Computed values

Within ωB97M-V//ωB97X-D3(BJ), the gas-phase addition MoO$_2$(pentane-2,4-dionato)2 + NH$_3$ → Mo(NH$_2$O)(pentane-2,4-dionato)2(OH) (acac: acetylacetonate) is found to have an Eckart transmission coefficient κ at 100 °C (highest TS, triplet pathway) of 2.7, an Eckart transmission coefficient κ at 200 °C (highest TS, triplet pathway) of 1.8, an Eckart transmission coefficient κ at 300 °C (highest TS, triplet pathway) of 1.5 and an Eckart transmission coefficient κ at 400 °C (highest TS, triplet pathway) of 1.3.

Within ωB97M-V//ωB97X-D3(BJ), the abstraction reaction PtCl₂(CO)₂ + GeH₃ → PtCl(CO)₂ + GeH₃Cl in the gas phase is found to have an Eckart tunneling coefficient of the highest-lying transition state at 100 °C of 1, an Eckart tunneling coefficient of the highest-lying transition state at 200 °C of 1, an Eckart tunneling coefficient of the highest-lying transition state at 300 °C of 1 and an Eckart tunneling coefficient of the highest-lying transition state at 400 °C of 1.

the gas-phase addition of BCl$_3$ onto Nb((CH$_3$)$_3$CN)(N(CH$_3$)$_2$)3, yielding the adduct Nb(BCl$_2$NC(CH$_3$)$_3$)(N(CH$_3$)$_2$)3Cl was studied in ωB97M-V//ωB97X-D3(BJ), where its Eckart tunneling coefficient of the highest-lying transition state at 100 °C equals 1, its Eckart tunneling coefficient of the highest-lying transition state at 200 °C equals 1, its Eckart tunneling coefficient of the highest-lying transition state at 300 °C equals 1 and its Eckart tunneling coefficient of the highest-lying transition state at 400 °C equals 1.

gas-phase V(N(CH$_3$)$_2$)4 + HCOOH → V(N(CH$_3$)$_2$)3(HCOO) + HN(CH$_3$)$_2$ was studied in ωB97M-V//ωB97X-D3(BJ), where its Eckart tunneling coefficient of the highest-lying transition state at 100 °C equals 1, its Eckart tunneling coefficient of the highest-lying transition state at 200 °C equals 1, its Eckart tunneling coefficient of the highest-lying transition state at 300 °C equals 1 and its Eckart tunneling coefficient of the highest-lying transition state at 400 °C equals 1.

Within ωB97M-V//ωB97X-D3(BJ), the gas-phase ligand exchange Ir(acac)(cod) + AlI3 → Ir(cod)I + Al(acac)I2 (acac: acetylacetonate, cod: 1,5-cyclooctadiene) is found to have an Eckart tunneling coefficient of the highest-lying transition state at 100 °C of 1, an Eckart tunneling coefficient of the highest-lying transition state at 200 °C of 1, an Eckart tunneling coefficient of the highest-lying transition state at 300 °C of 1 and an Eckart tunneling coefficient of the highest-lying transition state at 400 °C of 1.

Within ωB97M-V//ωB97X-D3(BJ), the gas-phase silylation W((CH3)3CN)2(N(CH3)2)2 + SiH4 → W((CH3)3CN)2(N(CH3)2)(SiH3) + HN(CH3)2 is found to have an Eckart tunneling coefficient of the highest-lying transition state at 100 °C of 1.2, an Eckart tunneling coefficient of the highest-lying transition state at 200 °C of 1.1, an Eckart tunneling coefficient of the highest-lying transition state at 300 °C of 1.1 and an Eckart tunneling coefficient of the highest-lying transition state at 400 °C of 1.1.

SiBr$_4$ + HN(CH$_3$)$_2$ → SiBr$_3$N(CH$_3$)$_2$ + HBr (gas-phase protonolysis) was studied in ωB97M-V//ωB97X-D3(BJ), where its Eckart tunneling coefficient of the highest-lying transition state at 100 °C equals 1, its Eckart tunneling coefficient of the highest-lying transition state at 200 °C equals 1, its Eckart tunneling coefficient of the highest-lying transition state at 300 °C equals 1 and its Eckart tunneling coefficient of the highest-lying transition state at 400 °C equals 1.

the homogeneous gas reaction in which ReCl$_5$ and Al(CH$_3$)$_3$ swap ligands to yield Re(CH$_3$)Cl$_4$ and Al(CH$_3$)$_2$Cl was studied in ωB97M-V//ωB97X-D3(BJ), where its Eckart tunneling coefficient of the highest-lying transition state at 100 °C equals 1, its Eckart tunneling coefficient of the highest-lying transition state at 200 °C equals 1, its Eckart tunneling coefficient of the highest-lying transition state at 300 °C equals 1 and its Eckart tunneling coefficient of the highest-lying transition state at 400 °C equals 1.

Within ωB97M-V//ωB97X-D3(BJ), the gas-phase oxidative addition Ir(hfac)(CO)$_2$ + CH$_4$ → IrH(hfac)(CH$_3$)(CO)$_2$ (hfac: hexafluoroacetylacetonate) is found to have an Eckart tunneling coefficient of the highest-lying transition state at 100 °C of 1.9, an Eckart tunneling coefficient of the highest-lying transition state at 200 °C of 1.5, an Eckart tunneling coefficient of the highest-lying transition state at 300 °C of 1.3 and an Eckart tunneling coefficient of the highest-lying transition state at 400 °C of 1.2.

the gas-phase abstraction Al(CH3CH(CH3)O)(CH3)2 + CF3 → Al(CH3CH(CH3)O)(CH2)(CH3) + CHF3 was studied in ωB97M-V//ωB97X-D3(BJ), where its Eckart tunneling coefficient of the highest-lying transition state at 100 °C equals 6, its Eckart tunneling coefficient of the highest-lying transition state at 200 °C equals 3, its Eckart tunneling coefficient of the highest-lying transition state at 300 °C equals 2.2 and its Eckart tunneling coefficient of the highest-lying transition state at 400 °C equals 1.8.

Within ωB97M-V//ωB97X-D3(BJ), the gas-phase ligand exchange Ti(CH3)2Cp2 + BH3 → TiH(CH3)Cp2 + BH2CH3 is found to have an Eckart tunneling coefficient of the highest-lying transition state at 100 °C of 1, an Eckart tunneling coefficient of the highest-lying transition state at 200 °C of 1, an Eckart tunneling coefficient of the highest-lying transition state at 300 °C of 1 and an Eckart tunneling coefficient of the highest-lying transition state at 400 °C of 1.

Within ωB97M-V//ωB97X-D3(BJ), the homogeneous gas reaction in which GeH$_4$ and SiH$_2$I$_2$ swap ligands to yield GeH$_3$I and SiH$_3$I is found to have an Eckart tunneling coefficient of the highest-lying transition state at 100 °C of 1, an Eckart tunneling coefficient of the highest-lying transition state at 200 °C of 1, an Eckart tunneling coefficient of the highest-lying transition state at 300 °C of 1 and an Eckart tunneling coefficient of the highest-lying transition state at 400 °C of 1.

Within ωB97M-V//ωB97X-D3(BJ), the gas-phase protolysis Rh(MeCp)(chd) + HI → Rh(chd)I + MeCpH (MeCpH: 1-methylcyclopentadiene, chd: 1,3-cyclohexadiene) is found to have an Eckart tunneling coefficient of the highest-lying transition state at 100 °C of 1, an Eckart tunneling coefficient of the highest-lying transition state at 200 °C of 1, an Eckart tunneling coefficient of the highest-lying transition state at 300 °C of 1 and an Eckart tunneling coefficient of the highest-lying transition state at 400 °C of 1.

Within ωB97M-V//ωB97X-D3(BJ), gas-phase Hf(N(CH$_3$)$_2$)4 + CH$_3$OH → Hf(N(CH$_3$)$_2$)3(CH$_3$O) + HN(CH$_3$)$_2$ is found to have an Eckart tunneling coefficient of the highest-lying transition state at 100 °C of 1, an Eckart tunneling coefficient of the highest-lying transition state at 200 °C of 1, an Eckart tunneling coefficient of the highest-lying transition state at 300 °C of 1 and an Eckart tunneling coefficient of the highest-lying transition state at 400 °C of 1.

WOF$_4$ + SiH$_2$Cl$_2$ → WO(SiHCl$_2$)F$_3$ + HF (silylation, gas phase) was studied in ωB97M-V//ωB97X-D3(BJ) (ωB97X-V for some structures), where its Eckart tunneling coefficient of the highest-lying transition state at 100 °C equals 2.8, its Eckart tunneling coefficient of the highest-lying transition state at 200 °C equals 1.8, its Eckart tunneling coefficient of the highest-lying transition state at 300 °C equals 1.5 and its Eckart tunneling coefficient of the highest-lying transition state at 400 °C equals 1.3.

Within ωB97M-V//ωB97X-D3(BJ), the formation of SiCl(CH$_2$)(CH$_3$)$_2$ and NH$_3$ from SiCl(CH$_3$)$_3$ and NH$_2$ via gas-phase abstraction is found to have an Eckart tunneling coefficient of the highest-lying transition state at 100 °C of 9.8, an Eckart tunneling coefficient of the highest-lying transition state at 200 °C of 3.9, an Eckart tunneling coefficient of the highest-lying transition state at 300 °C of 2.5 and an Eckart tunneling coefficient of the highest-lying transition state at 400 °C of 2.

the homogeneous gas reaction in which SiHCl$_2$CH$_2$CH$_3$ and Zn(C$_2$H$_5$)$_2$ swap ligands to yield SiCl$_2$(CH$_2$CH$_3$)$_2$ and ZnH(C$_2$H$_5$) was studied in ωB97M-V//ωB97X-D3(BJ), where its Eckart tunneling coefficient of the highest-lying transition state at 100 °C equals 1, its Eckart tunneling coefficient of the highest-lying transition state at 200 °C equals 1, its Eckart tunneling coefficient of the highest-lying transition state at 300 °C equals 1 and its Eckart tunneling coefficient of the highest-lying transition state at 400 °C equals 1.

SiHCl$_2$I + HI → SiHClI$_2$ + HCl (gas-phase protonolysis) was studied in ωB97M-V//ωB97X-D3(BJ), where its Eckart tunneling coefficient of the highest-lying transition state at 100 °C equals 1.1, its Eckart tunneling coefficient of the highest-lying transition state at 200 °C equals 1, its Eckart tunneling coefficient of the highest-lying transition state at 300 °C equals 1 and its Eckart tunneling coefficient of the highest-lying transition state at 400 °C equals 1.

the gas-phase ligand exchange TiBr4 + Ga(CH3)3 → Ti(CH3)Br3 + Ga(CH3)2Br was studied in ωB97M-V//ωB97X-D3(BJ), where its Eckart tunneling coefficient of the highest-lying transition state at 100 °C equals 1, its Eckart tunneling coefficient of the highest-lying transition state at 200 °C equals 1, its Eckart tunneling coefficient of the highest-lying transition state at 300 °C equals 1 and its Eckart tunneling coefficient of the highest-lying transition state at 400 °C equals 1.

the gas-phase silylation reaction IrCl₃ + SiHCl₃ → Ir(SiCl₃)Cl₂ + HCl was studied in ωB97M-V//ωB97X-D3(BJ), where its Eckart tunneling coefficient of the highest-lying transition state at 100 °C equals 1, its Eckart tunneling coefficient of the highest-lying transition state at 200 °C equals 1, its Eckart tunneling coefficient of the highest-lying transition state at 300 °C equals 1 and its Eckart tunneling coefficient of the highest-lying transition state at 400 °C equals 1.

Within ωB97M-V//ωB97X-D3(BJ), the gas-phase ligand exchange WH2Cp2 + AlI3 → WHCp2I + AlHI2 is found to have an Eckart tunneling coefficient of the highest-lying transition state at 100 °C of 1, an Eckart tunneling coefficient of the highest-lying transition state at 200 °C of 1, an Eckart tunneling coefficient of the highest-lying transition state at 300 °C of 1 and an Eckart tunneling coefficient of the highest-lying transition state at 400 °C of 1.

the homogeneous gas reaction in which MoOCl$_3$ and Zn(C$_2$H$_5$)$_2$ swap ligands to yield MoO(C$_2$H$_5$)Cl$_2$ and Zn(C$_2$H$_5$)Cl was studied in ωB97M-V//ωB97X-D3(BJ), where its Eckart tunneling coefficient of the highest-lying transition state at 100 °C equals 1, its Eckart tunneling coefficient of the highest-lying transition state at 200 °C equals 1, its Eckart tunneling coefficient of the highest-lying transition state at 300 °C equals 1 and its Eckart tunneling coefficient of the highest-lying transition state at 400 °C equals 1.

the homogeneous gas reaction in which In(CH$_3$)$_3$ and SiF$_4$ swap ligands to yield In(CH$_3$)$_2$F and SiF$_3$CH$_3$ was studied in ωB97M-V//ωB97X-D3(BJ), where its Eckart tunneling coefficient of the highest-lying transition state at 100 °C equals 1, its Eckart tunneling coefficient of the highest-lying transition state at 200 °C equals 1, its Eckart tunneling coefficient of the highest-lying transition state at 300 °C equals 1 and its Eckart tunneling coefficient of the highest-lying transition state at 400 °C equals 1.

Within ωB97M-V//ωB97X-D3(BJ), the gas-phase abstraction Sc(Me-amd)3 + H → Sc(CH3NC(CH2)NCH3)(Me-amd)2 + H2 (Me-amd: N,N'-dimethylacetamidinate) is found to have an Eckart tunneling coefficient of the highest-lying transition state at 100 °C of 4.6, an Eckart tunneling coefficient of the highest-lying transition state at 200 °C of 2.5, an Eckart tunneling coefficient of the highest-lying transition state at 300 °C of 1.9 and an Eckart tunneling coefficient of the highest-lying transition state at 400 °C of 1.6.

Within ωB97M-V//ωB97X-D3(BJ), the gas-phase ligand exchange WH2(CH3)4 + SiH4 → WH3(CH3)3 + SiH3CH3 is found to have an Eckart tunneling coefficient of the highest-lying transition state at 100 °C of 1, an Eckart tunneling coefficient of the highest-lying transition state at 200 °C of 1, an Eckart tunneling coefficient of the highest-lying transition state at 300 °C of 1 and an Eckart tunneling coefficient of the highest-lying transition state at 400 °C of 1.

Within ωB97M-V//ωB97X-D3(BJ), the addition reaction Rh(acac)(g) + H$_2$S(g) → RhH(acac)(SH)(g) (acac: acetylacetonate) is found to have an Eckart transmission coefficient at 100 °C for the highest-energy transition state of the singlet path of 1, an Eckart transmission coefficient at 200 °C for the highest-energy transition state of the singlet path of 1, an Eckart transmission coefficient at 300 °C for the highest-energy transition state of the singlet path of 1 and an Eckart transmission coefficient at 400 °C for the highest-energy transition state of the singlet path of 1.

the gas-phase abstraction Ru(PhEt)(chd) + F → Ru(cyclo[C(CH2CH2)CHCHCHCHCH])(chd) + HF (PhEt: ethylbenzene, chd: 1,3-cyclohexadiene) was studied in ωB97M-V//ωB97X-D3(BJ), where its Eckart tunneling coefficient of the highest-lying transition state at 100 °C equals 1, its Eckart tunneling coefficient of the highest-lying transition state at 200 °C equals 1, its Eckart tunneling coefficient of the highest-lying transition state at 300 °C equals 1 and its Eckart tunneling coefficient of the highest-lying transition state at 400 °C equals 1.

Within ωB97M-V//ωB97X-D3(BJ), the gas-phase protolysis Pt(CH3)(cod)F + HF → Pt(cod)F2 + CH4 (cod: 1,5-cyclooctadiene) is found to have an Eckart tunneling coefficient of the highest-lying transition state at 100 °C of 2, an Eckart tunneling coefficient of the highest-lying transition state at 200 °C of 1.5, an Eckart tunneling coefficient of the highest-lying transition state at 300 °C of 1.3 and an Eckart tunneling coefficient of the highest-lying transition state at 400 °C of 1.2.

the gas-phase abstraction InCl3 + GeH3 → InCl2 + GeH3Cl was studied in ωB97M-V//ωB97X-D3(BJ), where its Eckart tunneling coefficient of the highest-lying transition state at 100 °C equals 1, its Eckart tunneling coefficient of the highest-lying transition state at 200 °C equals 1, its Eckart tunneling coefficient of the highest-lying transition state at 300 °C equals 1 and its Eckart tunneling coefficient of the highest-lying transition state at 400 °C equals 1.

Within ωB97M-V//ωB97X-D3(BJ), the homogeneous gas reaction in which WO$_2$Cl$_2$ and SiH$_2$I$_2$ swap ligands to yield WO$_2$ClI and SiH$_2$ClI is found to have an Eckart tunneling coefficient of the highest-lying transition state at 100 °C of 1, an Eckart tunneling coefficient of the highest-lying transition state at 200 °C of 1, an Eckart tunneling coefficient of the highest-lying transition state at 300 °C of 1 and an Eckart tunneling coefficient of the highest-lying transition state at 400 °C of 1.

Within ωB97M-V//ωB97X-D3(BJ), the gas-phase ligand exchange Pt(CH$_3$)$_2$(cod) + SiH$_2$I$_2$ → Pt(CH$_3$)(cod)I + SiH$_2$ICH$_3$ (cod: 1,5-cyclooctadiene) is found to have an Eckart tunneling coefficient of the highest-lying transition state at 100 °C of 1, an Eckart tunneling coefficient of the highest-lying transition state at 200 °C of 1, an Eckart tunneling coefficient of the highest-lying transition state at 300 °C of 1 and an Eckart tunneling coefficient of the highest-lying transition state at 400 °C of 1.

Within ωB97M-V//ωB97X-D3(BJ), the gas-phase abstraction Ir(Me-amd)(CO)2 + NH2 → Ir(CH3NC(CH3)NCH2)(CO)2 + NH3 (Me-amd: N,N'-dimethylacetamidinate) is found to have an Eckart tunneling coefficient of the highest-lying transition state at 100 °C of 1, an Eckart tunneling coefficient of the highest-lying transition state at 200 °C of 1, an Eckart tunneling coefficient of the highest-lying transition state at 300 °C of 1 and an Eckart tunneling coefficient of the highest-lying transition state at 400 °C of 1.